Q: What does r2SCAN+rVV10 give for Ca4MgTe2S3 (space group R-3m)?
A: The mass per unit volume is 3.54 g cm⁻³, the energy above the convex hull of competing phases is 60 meV/atom and the cohesive energy Ec is 4.54 eV per atom.

Task: estimate the r²SCAN result for CsNO2 (space group P3121, #152).
Answer: energy gain upon hole self-trapping 1.28 eV and hole polaron level depth (ε_pol − E_VBM) 2.84 eV

Task: estimate the r²SCAN result for ReOs2Ir (space group Cmcm, #63).
Answer: magnetization M 0.00 μ_B/atom

Task: estimate the r²SCAN result for a (112)-oriented surface of VMo7 (space group P4/mmm, #123).
Answer: γ_surf 3.05 J/m^2

Task: estimate the r2SCAN+rVV10 result for BaAgTeF (space group P4/nmm, #129).
Answer: mass per unit volume 6.65 g cm⁻³, energy above the convex hull of competing phases -57 meV/atom and cohesive energy Ec 4.41 eV per atom

Task: estimate the LAK result for Ge2SiP4 (space group I-42m, #121).
Answer: volume per atom 21.1 Å³ per atom

Task: estimate the r²SCAN result for the (110) surface of B2 RhAl (space group Pm-3m) (slab: large).
Answer: adsorption energy E_ads of H at the r2SCAN level -0.51 eV

Task: estimate the GGA-PBEsol result for NiCu47Ge6 (space group Pm, #6).
Answer: bulk modulus 158 GPa